DFT results

Task: estimate the DLPNO-CCSD(T)/CBS//B3LYP-D4 plus ωB97M-V/SMD solvation result for the cleavage of the Si–H bond in the SiGe cluster model SiH(GeH3)F–H by HF in aqueous solution (3 extra explicit H2O, [etchant] = 1 M, associative pathway) (remark: this method missed its lab check; the change with temperature is unreliable).
Answer: base-10 logarithm of the per-bond Eyring rate in s⁻¹ at 80 °C and an etchant concentration of 1 mol L⁻¹ 1.0

Task: estimate the ωB97M-V/C-PCM//B3LYP-D4 result for the cleavage of the Si–N bond of the silicon nitride cluster model SiF3-NHSiH3 by HCl in aqueous solution (explicit solvation by 3 extra waters, 1 molar etchant in preassociated form, associative channel) (remark: this method missed its lab check; the change with temperature is unreliable; ωB97M-V's Si-N barriers are far below those from measured etch rates).
Answer: common logarithm of the transition-state theory (TST) rate per bond per second with 1 molar pre-associated etchant at 80 °C 2.5